When the gas-phase dissociation AlH(AsH3) → AlH + AsH3 is calculated with r2SCAN-D4//ωB97X-D3(BJ) (remark: not checked against measurements; the neutral has a lower form), the ΔE$_{diss}$(0 K) is 0.26 eV.

We ran r2SCAN-D4//ωB97X-D3(BJ) on the gas-phase dissociation In(CH2tBu)Cl2 → InCl2 + CH2tBu (remark: not checked against measurements) and found that its ΔE$_{diss}$(0 K) is 2.38 eV.